| formula | space group | system | functional | remark | result |
|---|---|---|---|---|---|
| amorphous In-Ga-Zn oxide (In:Ga:Zn = 3:1:1) | - | O atom (bonded to 1 In and 2 Ga; 3.82 Å from the defect) at interstitial H (charge -1; as a hydroxyl; nearest metals Ga at 2.5 Å, In at 2.7 Å, Ga at 2.7 Å, In at 2.9 Å and Ga at 3.1 Å) | DFT-r2SCAN | not checked against measurements; a learned potential made the glass; it may ionize in a larger cell; metals trap two of the electrons, and in HSE06 such forms are almost never as stable as charge +1; includes a lasting rearrangement of the glass; without the cell's charged background, about 0.2 eV higher per unit of positive charge; with the core hole its sign may differ | initial-state ΔBE(O 1s) vs. the O mean in the defect-free film -0.56 eV; initial-state ΔBE(O 1s) vs. the same atom without the defect -0.15 eV |
| single Nb adatom on α-cristobalite SiO2(101) with 2.4 OSiMe3 and 2.4 OH per nm² | - | unreacted with the surface | DFT-PBEsol | the same calculation in r2SCAN+rVV10 missed its lab check; an atom lies within the surface; rests on an intact structure that is metastable against reacting with the surface; the program warned about an electronic state | binding energy relative to the free atom (positive = bound) 0.94 eV |
| Al<sub>7</sub>BN<sub>8</sub> | Cm, #8 | platinum atom occupying an aluminum lattice site, an ordered alloy, on the 4b site with 4 N neighbours at a mean 1.90 Å, with the pure elements as reservoirs | DFT-HSE06 | a hybrid suits this metal reservoir poorly; not checked against measurements | formation energy (E<sub>F</sub> = E<sub>g</sub>/2) 6.31 eV; energetically most favorable charge state, Fermi level halfway between VBM and CBM 0.00 e; E<sub>form</sub> at the VBM (q = +3) 2.93 eV; E<sub>form</sub> at the VBM (q = +1) 4.29 eV; E<sub>form</sub> at the VBM (q = 0) 6.31 eV; E<sub>form</sub> at the VBM (q = -1) 8.90 eV |
| AlH<sub>2</sub>(acac)(a) → AlH<sub>2</sub>(a) + acac(a) on iridium(111) | - | acac: acetylacetonate | harmonic transition-state theory on RPBE//rev-vdW-DF2 | a bond is so stretched that an adsorbate may be little more than its pieces; the barrier may be far too high, as the path may not begin at the reactant's lowest pose | decadic logarithm of the forward rate coefficient in s⁻¹ at 200 °C -24.3; decadic logarithm of the forward rate coefficient in s⁻¹ at 300 °C -18.1; decadic logarithm of the forward rate coefficient in s⁻¹ at 400 °C -13.7; log10 of the reverse rate constant in s⁻¹ at 300 °C, per site at unit coverages 2.9 |
| lanthanum-substituted HfO<sub>2</sub> in the ferroelectric o-phase (Pca21) with a cation doping level of 12.5%, a compensating vacancy concentration of 3.12% of O sites and sequential dopant filling of adjacent (001) cation layers | - | stress-free, Hf28La4O62 cell, single domain, axis 1 the long one and 3 along the polarization as counted from fluorite | DFT-HSE06 | not checked against measurements; the polar phase is strongly distorted | stiffness matrix element C11 349 GPa; stiffness matrix element C22 395 GPa; stiffness matrix element C33 362 GPa; stiffness matrix element C23 127 GPa; stiffness matrix element C13 108 GPa; stiffness matrix element C12 135 GPa |
| bare monoclinic HfO2(-111) | - | C atom (bonded to 3 H and Al, and to Hf of the surface) of intact adsorbed AlMe3, coverage 0.76 per nm² | r2SCAN on r2SCAN+rVV10 geometries | - | ground-state q<sub>Bader</sub>(C) -0.67 e; q<sub>Bader</sub>(C) with the core hole (hole charge included) -1.37 e; Bader electrons gained by the adsorbate upon core-hole creation (overestimates the charge transfer) 0.18 |
| the aqueous cleavage of the Si-O bond of SiF3-OSn(OH)3 (a cluster model of a silicate of Sn) by OH⁻ | - | 3 further explicit waters, etchant at 1 mol/L, associative path | LC-ωPBE-D3(BJ)/SMD//B3LYP-D4 | this method missed its lab check; the metal has fewer neighbors than in many solids, so may react far more easily than its film; the metal may hold too few waters; forms with a further bridge, which can be much lower, were left out | largest free energy barrier at 25 °C measured from the reactants or any preceding minimum 30.8 kJ/mol; per-bond log10 TST rate (rate in s⁻¹) for 1 M etchant at T = 25 °C 7.4 |
| cleavage of the Si–Si bond in the Si cluster model SiF<sub>3</sub>-SiH<sub>2</sub>F by aqueous HF<sub>2</sub>⁻ | - | 3 further explicit waters, etchant at 1 mol/L, associative path | ωB97M-V/SMD//B3LYP-D4 | this method missed its lab check | G<sub>rel</sub> of the 3rd intermediate (adduct, T = 25 °C, zero at isolated reactants) -28.1 kJ/mol; Gibbs energy of the fourth transition state relative to the separated reactants (Si-Si breaks and H transfer, 25 °C) 25.4 kJ/mol; free energy of the product complex with respect to the isolated reactants at 25 °C -183.7 kJ/mol |